Computed values

Nb5Te2 in I4/mmm, +2% biaxial strain in the (001) plane, other dimensions held by MS0 → density of states within about 0.2 eV of the Fermi level 0.855 states/eV per atom
Au2BiPd2Sn in Cmcm by DFT-PBEsol → energy of formation -0.23 eV per atom